Formula & Symmetry & measured & Theory & Remark & Enthalpy of formation [eV/atom] \\
\hline
SrSn2O3 & P4/nmm & - & DFT (LDA) & doubtful: it includes the strain energy of another functional's geometry & -1.8 \\
WV2ReS8 & Pmm2 & - & rev-vdW-DF2 & - & -1.0 \\
bismuth orthovanadate & Cmmm & - & DFT-PBE & - & -1.6 \\
HgSn4S5 & I4/mmm & - & DFT-PBE & - & -0.3 \\
In3AlN3As & Pm & - & DFT-PBE & - & -0.1 \\
RhCu2Al2 & R3m & - & SevenNet-l3i5 (machine-learned potential) & - & -0.2 \\
Cs2HgS2O6 & R-3m & - & DFT-PBEsol & - & -1.4 \\
Co7Ru & Im-3m & - & SevenNet-l3i5 (machine-learned potential) & - & 0.2 \\
Ga5InN6 & R3 & - & DFT (LDA) & doubtful: it includes the strain energy of another functional's geometry & -0.8 \\
V4Ni4Si7 & I4/mmm & - & DFT-PBE & - & -0.5 \\
zinc metastannate & R32 & - & SevenNet-l3i5 (machine-learned potential) & - & -1.5 \\
HfZrSiGe & Pm & - & DFT (LDA) & doubtful: it includes the strain energy of another functional's geometry & -0.9 \\
In2CTe & R-3m & - & DFT-PBE & - & 0.6 \\
Mg3La & Fm-3m & formation enthalpy -51.7 kJ/mol (DO3) & DFT-PBE & - & -0.1 \\
TiHf2NbO8 & Cmm2 & - & optB88-vdW & - & -3.5 \\
K2Br3 & R-3c & - & DFT-PBEsol & - & -1.3 \\
LiAg7 & Fm-3m & - & DFT-PBE & - & -0.1 \\
HfNi6Ge3Si3 & P-6m2 & - & SCAN & doubtful: it includes the strain energy of another functional's geometry & -0.4 \\
K2SnGeI6 & Pm & - & r²SCAN+D3(BJ) & doubtful: it includes the strain energy of another functional's geometry & -1.1 \\
Mo4STe7 & Cm & - & DFT-r2SCAN & doubtful: it includes the strain energy of another functional's geometry & -0.4 \\
MnCoNi6 & P4/mmm & - & SCAN & doubtful: it includes the strain energy of another functional's geometry & -0.1 \\
Ge7S2Se5 & Immm & - & DFT-PBE & - & -0.2 \\
CaCu5-type SrCu5 & - & - & DFT-r2SCAN & doubtful: it includes the strain energy of another functional's geometry & 0.0 \\
Hf3ZrN2 & Amm2 & - & PET-OMat-S (machine-learned potential) & - & -1.3 \\